Computed values

Within DFT-HSE06, the complex formed by Al incorporated on the Mg sublattice and N incorporated on the O sublattice in magnesia (space group Fm-3m) (charge +1, spin 1/2, about C2v symmetry, nucleus: Mg with 5 O at 2.10 to 2.11 Å and 1 N at 2.24 Å, 2.24 Å from the atom with the most spin) is found to have a C_Q(²⁵Mg) of 0.90 MHz, a Voronoi spin population of the atom of -0.003 electrons, a l = 0 projected spin population in the atom's PAW sphere of -0.001 electrons and a N_p↑ − N_p↓ in the atom's PAW sphere of -0.001 electrons.